Simulation summary

[ωB97M-V/SMD//B3LYP-D4] cleavage of the Si–Sn bond by aqueous HF₂⁻ in the SiH₂(OH)-SnH₃ cluster model of SiGeSn, 3 further explicit waters, etchant at 1 mol/L, associative path (remark: this method missed its lab check): Gibbs free energy of the fifth transition state (2 H transfers) relative to the separated reactants at 25 °C = 6.3 kJ mol⁻¹, Gibbs free energy change from the separated reactants to the product complex at 25 °C = -92.9 kJ mol⁻¹